Calculated properties

formula, symmetry, case, experimental value, functional, remark, result
CaO₂Ru₂S₄, C2, -, -, DFT-PBEsol, without LO-TO splitting, highest-frequency Γ mode without LO–TO splitting 540 cm^-1
Co2NiAl3, C2/m, -, -, BEEF-vdW, without LO-TO splitting, highest-frequency Γ mode without LO–TO splitting 395 cm^-1
S₃V₂, R3̄c, at p = 4 GPa, S3V2 (phase not stated) at ambient pressure: density = 4.7 g/cm³ (specific gravity), DFT (r2SCAN), -, lattice parameter a 5.619 Å; c 16.57 Å; mass per unit volume 4.356 g/cm^3; average nearest-neighbour interatomic distance 2.307 Å
BeHgP₄Si₂, I4̄, -, -, PET-MAD-S 1.6 (machine-learned potential), without LO-TO splitting, highest-frequency Γ mode without LO–TO splitting 538 cm^-1
A15 Fe, Pm3̄n, ε_biax = -1.2% in the (001) plane, -, PBEsol+SOC, -, DOS near EF (about ±0.2 eV) 1.194 states/eV per atom; largest orbital moment magnitude on any atom 0.052 Bohr magnetons
InO₃Y, Pna2₁, -, -, MACE-MPA-0 (machine-learned potential), -, formation energy from the elements -2.67 eV per atom
Co₂NbZr₂, Immm, -, -, MACE-MPA-0 (machine-learned potential), -, Voigt–Reuss–Hill shear modulus 44.58 GPa; isotropic Young's modulus in the Voigt–Reuss–Hill (VRH) scheme 122.1 GPa; polycrystalline Poisson's ratio ν (Hill average) 0.370; polycrystalline P-wave velocity 5.314 km/s; aggregate shear-wave velocity VS 2.416 km/s; Debye temperature from elastic wave velocities 314.8 K
HgMgS₂, R3̄m, -, -, hybrid DFT (HSE06), -, calculated VBM–CBM gap 2.51 eV
AgBiF₄, P4/mmm, -, -, DFT-PBEsol, -, Voigt–Reuss–Hill shear modulus 24.38 GPa; isotropic Young's modulus in the Voigt–Reuss–Hill (VRH) scheme 66.43 GPa; C11 138.1 GPa; C12 70.04 GPa; C13 53.93 GPa
LaOTiY₂, P4/mmm, -, -, DFT (r2SCAN), -, DOS near EF (about ±0.2 eV) 1.240 states/eV per atom; directionally averaged bare plasma frequency 3.070 eV; Drude plasma frequency for light polarized in the basal plane 2.967 eV; intraband plasma frequency ωp (E ∥ c) 3.266 eV; ρ0λ averaged over transport directions 15.13 10⁻¹⁶ Ω m²; ρ0λ within the basal plane 17.42 10⁻¹⁶ Ω m²
CNVZr, R3̄m, in the VTiCN lattice, -, DFT-PBEsol, -, e-ph resistivity at 300 K (I ∥ ab) 49.41 μΩ cm; c-axis ρe-ph at 300 K 63.84 μΩ cm; electron-phonon coupling constant λ 0.912; average distance an electron travels between collisions at 300 K 3.123 nm
CaO₅PbZr, P1̄, -, -, DFT-PBEsol, -, CBM effective mass 0.44 m_e